Computed values

compound	symmetry	theory	formation energy per atom [eV per atom]
rhombohedral Rh2ReMoTi2C3	R3m	r2SCAN	-0.46
tetragonal ordered In0.75Ga0.25N	I-42m	r2SCAN+rVV10	-0.25
Ag23PbHgO4(PO4)7	P1	r2SCANh	-1.12
tetragonal TiPdCl6	I4122	r2SCAN+U	-1.29
monoclinic Ti2Tl2O5	C2/m	r2SCAN	-2.46
tetragonal NbTlO3	P4mm	r2SCAN	-2.30
Ca2Ir	Fm-3m	r2SCAN+rVV10	-0.18
trigonal Sn4AgPt3	P-3m1	r2SCAN	-0.40